Simulation summary

With DFT-r2SCAN, we obtain for KSi [P-43n] a net magnetic moment of 0.00 μB per atom.
Calculations on Cs2Ag2ZrTe4 [C222] with r2SCAN+rVV10 yield a net magnetic moment of 0.00 μB per atom.
Calculations on ordered WBr1.5Cl1.5 [Pmma] with r2SCAN+U+rVV10 yield a net magnetic moment of 0.00 μB per atom.
Calculations on NbV2Al [Fm-3m] with DFT-r2SCAN yield a net magnetic moment of 0.00 μB per atom.
With r2SCAN+rVV10, we obtain for Cs2Co2PtSe4 [Fmmm] a net magnetic moment of 0.00 μB per atom.
With r2SCAN+U, we obtain for CsNiAuF6 [I-4m2] a net magnetic moment of 0.00 μB per atom.
With DFT-r2SCAN, we obtain for beta-RbCuC2 a net magnetic moment of 0.00 μB per atom.
Calculations on HfW2Be3 [P6/mmm] with DFT-PBE yield a net magnetic moment of 0.00 μB per atom.
With DFT-r2SCAN, we obtain for Cs2NaLaAs2 [P3m1] a net magnetic moment of 0.00 μB per atom.
Calculations on BaSnSe2S [Pnma] with r2SCAN+rVV10 yield a net magnetic moment of 0.00 μB per atom.
Calculations on BiInBr4 [I4_1/a] with optB86b-vdW yield a net magnetic moment of 0.00 μB per atom.
With DFT-PBE, we obtain for LiNdAs2 [P4/nmm] (remark: 4f moments left out) a net magnetic moment of 0.00 μB per atom.
With DFT-HSE06, we obtain for HgPd2F6 [R3] a net magnetic moment of 0.00 μB per atom.
Calculations on Cu2CdSiS4 [I-42m] with HSEsol yield a net magnetic moment of 0.00 μB per atom.
With r2SCAN+U, we obtain for lithium molybdate(IV) [P-1] a net magnetic moment of 0.00 μB per atom.
Calculations on ScZrP2 [R-3m] with DFT-r2SCAN yield a net magnetic moment of 0.00 μB per atom.